Simulation summary

DFT-r2SCAN gives tetragonal Ca5GaZn2 (I4/mcm) a main component V_zz of the EFG tensor at Zn of -2.28 ×10²¹ V/m², a η of the EFG at Zn of 0.83, an abs(C_Q) for Zn of 6.74 MHz and a highest-frequency Zn NQR line of 1.83 MHz.
DFT-r2SCAN gives ZrIrPtIn (I-4m2) a main component V_zz of the EFG tensor at Ir of -14.4 ×10²¹ V/m² and a η of the EFG at Ir of 0.00.
r2SCAN + SOC gives tetragonal CrFeNi2 (I-4m2) a magnetic anisotropy constant K of -0.67 MJ/m³ and a magnetocrystalline energy of -0.096 meV per magnetic atom.
r2SCAN+rVV10 with HSE06 band edges predicts that the Bi2Se3/PtSe2 vdW heterojunction (remark: this method failed a lab check: barrier for holes) has a hole barrier from PtSe2 into Bi2Se3 of 0.381 eV.
r2SCAN + SOC predicts that hexagonal Co3IrSc2 (P63/mmc) has an orbital magnetic moment of scandium with spins along c of -0.009 Bohr magnetons.
r2SCAN+rVV10 predicts that monoclinic CrF2O2 (C2/m) has an average atomic basin volume of chromium from Bader analysis of 7.6 Å3, an average atomic basin volume of oxygen from Bader analysis of 12.6 Å3 and an average atomic basin volume of fluorine from Bader analysis of 13.4 Å3.
DFT-r2SCAN predicts that Sc2N (R-3m) has a Sc 3d projected DOS at the Fermi level (states/eV per Sc atom) of 0.75 and a N 2p projected DOS at the Fermi level (states/eV per N atom) of 0.029.
r2SCAN+rVV10 predicts that tetragonal AuBa4Ga (P4/mmm) has a η of the EFG at Ga of 0.00.
DFT-r2SCAN gives rhombohedral K3B6O10Cl (KBOC) (R3m) (600 K) a 100 × τ_4ph⁻¹/τ_total⁻¹ for heat-carrying modes of 29.
r2SCAN+rVV10 shifted to the HSE06 gap predicts that triclinic C26H42Si2 (P-1) has a η_max of an ideal 0.5 μm thick solar cell (direct transitions only) of 1.7 %.
r2SCAN + SOC predicts that hole carriers in hexagonal MoS4Se4W3 (P-6m2) (remark: The undoped crystal's own electrons and holes change the coefficient by 10 μV/K or more up to 10¹⁹ per cm³ at 900 K, and the second set's often at heavier doping and lower temperature too. Those values hang on the gap, and on giving electrons and holes the same relaxation time. r2SCAN usually makes a gap too narrow. HSE06 gives these bands a gap of 0.95 eV) has a largest ratio of power factor to scattering time at 300 K of 2.6 ×10¹⁰ W/(m K² s), a largest ratio of power factor to scattering time at 600 K of 9.8 ×10¹⁰ W/(m K² s) and a largest ratio of power factor to scattering time at 900 K of 21 ×10¹⁰ W/(m K² s).
r2SCAN with HSE06's shift gives melt-quenched amorphous SnGeAsTe (atomic ratio Sn:Ge:As:Te = 6:30:5:59) (remark: a learned potential made the glass; this method failed a lab check: Tauc gap, between like materials) a calculated Tauc-plot optical bandgap of 0.424 eV.
DFT-r2SCAN gives monoclinic IrK3Na2O6 (C2/m) a main component V_zz of the EFG tensor at Ir of 5.83 ×10²¹ V/m² and a η of the EFG at Ir of 0.76.
r2SCAN with HSE06 band edges predicts that a manganese substitutional on iridium in monoclinic BiGaIr2S6 (P21/m) (Wyckoff position 2e (0.25, 0.25, 0.75), at the chemical potential limit most favorable to the defect) (remark: further charges may be stable) has a formation energy with the Fermi level at midgap of 0.09 eV.
DFT-r2SCAN predicts that monoclinic CoNi5Pt2 (C2/m) has a η of the EFG at Co of 0.22.
DFT-r2SCAN predicts that 197Au Mössbauer spectroscopy of monoclinic Au2InNiO6 (C2/c) has an Au quadrupole splitting of 1.08 mm/s, a main component V_zz of the EFG tensor at Au of 8.85 ×10²¹ V/m² and a η of the EFG at Au of 1.
DD-RSH-CAM predicts that a vacant oxygen site in triclinic CaHfO7Ti2 (P-1) (site multiplicity 2, Wyckoff letter i, coordinates 0.07, 0.22, 0.79) (remark: further charges may be stable) has an E_CBM - E(2+/+) of 1.07 eV.
r2SCAN+rVV10 with HSE06 band edges gives a NaNO3(0001) [R-3c]/ZnSiO3(100) [C2/c] stack a hole barrier from NaNO3 into ZnSiO3 of -0.55 eV and an electron barrier from ZnSiO3 into NaNO3 of -0.97 eV.
r2SCAN with HSE06 band edges predicts that a vacant arsenic site in tilasite (AsCaFMgO4) has a N_unpaired (q = +3) of 2.
DFT-HSE06 predicts that the nickel interstitial in melt-quenched amorphous La2O3 (mean across sites) (remark: this method failed its lab check; a learned potential made the glass) has an effective on-site correlation energy U at charge +2 of 1.52 eV and an effective on-site correlation energy U at charge +1 of 0.96 eV.
DFT-r2SCAN gives tetragonal Ga2Ir2Sc (P4/mbm) an abs(C_Q) for Ir of 363 MHz and a highest-frequency Ir NQR line of 183 MHz.
DFT-r2SCAN predicts that Y2Pd3AuAl4 (P-4m2) has a main component V_zz of the EFG tensor at Au of -2.16 ×10²¹ V/m², a η of the EFG at Au of 0.00, an abs(C_Q) for Au of 28.5 MHz and a highest-frequency Au NQR line of 14.3 MHz.
DFT-r2SCAN gives orthorhombic Ba3LiO9Ru2 (Cmcm) a Θ_CW of -33 K and a largest spin-wave velocity of 23 km s⁻¹.
DFT-r2SCAN gives CaLaO2(O2) (Cm) an RMS atomic displacement (O, a axis, 298 K) of 0.111 angstrom, a √⟨u_b²⟩ of O at 298 K of 0.132 angstrom and a square root of the c-axis mean-square displacement (MSD) of O at 298 K of 0.108 angstrom.
DFT-r2SCAN gives tetragonal InIrNSr2 (P4/mmm) a main component V_zz of the EFG tensor at Ir of -48.4 ×10²¹ V/m² and a η of the EFG at Ir of 0.00.
r2SCAN + SOC predicts that VMoPt2 (Cmmm) has an orbital magnetic moment of molybdenum with spins along c of 0.011 Bohr magnetons.
r2SCAN+rVV10 gives an Au(111)/TiSi(001) (FeB structure) stack a work of adhesion W_ad (at most 2γ_metal) of 2.04 J/m^2.
DFT-r2SCAN predicts that tetragonal HfIr2SrZr (I-4m2) has a main component V_zz of the EFG tensor at Hf of 20.6 ×10²¹ V/m².
r2SCAN with HSE06 band edges predicts that Pm on Ba's site in BaGeF6 (R-3m) (in the growth that favours it most) has a formation energy with the Fermi level at midgap of -0.01 eV.
r2SCAN+rVV10 predicts that the 197Au Mössbauer spectrum of Ba2Au (C2/m) has an Au quadrupole splitting of -0.78 mm/s, a main component V_zz of the EFG tensor at Au of -7.19 ×10²¹ V/m² and a η of the EFG at Au of 0.42.
r2SCAN + SOC predicts that hexagonal Laves phase Fe2Nb has a magnetic anisotropy constant K of -0.14 MJ/m³ and a magnetocrystalline energy of -0.018 meV per magnetic atom.
DFT-r2SCAN gives monoclinic Ag5Ir2La4 (P2/m) a main component V_zz of the EFG tensor at Ir of 30.4 ×10²¹ V/m², a η of the EFG at Ir of 0.50, an abs(C_Q) for Ir of 600 MHz and a highest-frequency Ir NQR line of 312 MHz.